Simulation summary

With PBEsol ΔSCF on r²SCAN+rVV10 geometries, we obtain for a surface Al atom (bonded to 3 O, and to N of the adsorbate; 0.3 Å above the adsorbate-free surface's top heavy atom; one of 2 alike) beside reacted Ta(NMe2)5 (split into C8H24N4Ta (on Al and O) and C2H6N (on Al)) on pristine α-Al₂O₃(0001) (adsorbed at a surface density of 0.73 × 10¹⁴ per cm²) (remark: its lab check passed, but had no case like this; its calibration, in a metal, may not carry over; other products may be lower) a core-level Al 2p3/2 binding energy (from the vacuum level of the adsorbate-free surface, calibrated to one measured line) of 77.86 eV.
Calculations on an Al atom (bonded to 3 C, and to 2 Ru and Al of the surface) of intact adsorbed AlMe3 on clean (110) surface of RuAl (adsorbed at a surface density of 1.00 × 10¹⁴ per cm²) with RPBE ΔSCF on r²SCAN+rVV10 geometries (remark: its lab check passed, but had no case like this; its calibration, in a metal, may not carry over) yield a core-level Al 2p3/2 binding energy (from the Fermi level, calibrated to one measured line) of 72.79 eV.
With r²SCAN ΔSCF on r²SCAN+rVV10 geometries, we obtain for a surface Al atom (bonded to 3 N, and to O of the adsorbate; 0.1 Å below the adsorbate-free surface's top heavy atom) beside intact adsorbed MeOH on clean (10-10) surface of AlN (adsorbed at a surface density of 1.08 × 10¹⁴ per cm²) (remark: its lab check passed, but had no case like this; its calibration, in a metal, may not carry over; at best metastable, as a reacted form is lower) a core-level Al 2p3/2 binding energy (from the vacuum level of the adsorbate-free surface, calibrated to one measured line) of 78.17 eV.
Calculations on a surface Al atom (bonded to 6 Ni and 2 Al, and to O of the adsorbate; 0.2 Å above the adsorbate-free surface's top heavy atom) beside intact adsorbed EtOH on clean (110) surface of NiAl (adsorbed at a surface density of 1.08 × 10¹⁴ per cm²) with PBEsol ΔSCF on r²SCAN+rVV10 geometries (remark: its lab check passed, but had no case like this; its calibration, in a metal, may not carry over) yield a core-level Al 2p3/2 binding energy (from the Fermi level, calibrated to one measured line) of 72.88 eV.
With PBEsol ΔSCF on r²SCAN+rVV10 geometries, we obtain for an Al atom (in AlClHO; bonded to O and Cl, and to 2 O of the surface) of the adsorbed product of the step O-AlMeCl* + H2O → O-AlCl(OH)* + CH4 (earlier: AlMe2Cl monomer binds at O-H and loses Me as CH4) on amorphous InGaZnO₄ with 6.9 OH groups/nm² (adsorbed at a surface density of 0.86 × 10¹⁴ per cm²) (remark: its lab check passed, but had no case like this; one small patch, and a learned potential made the glass; the surface is metastable, as it has a lower form; its calibration, in a metal, may not carry over; the product may have lower forms) a core-level Al 2p3/2 binding energy (from the vacuum level of the adsorbate-free surface, calibrated to one measured line) of 79.01 eV.
Calculations on a surface Al atom (bonded to 9 Al, and to S of the adsorbate; 0.2 Å above the adsorbate-free surface's top heavy atom) beside intact adsorbed EtSH on clean Al(111) surface (adsorbed at a surface density of 0.91 × 10¹⁴ per cm²) with RPBE ΔSCF on r²SCAN+rVV10 geometries (remark: its lab check passed, but had no case like this) yield a core-level Al 2p3/2 binding energy (from the Fermi level, calibrated to one measured line) of 72.98 eV and a core-level Al 2p3/2 binding-energy shift (relative to the substrate's own line) of 0.34 eV.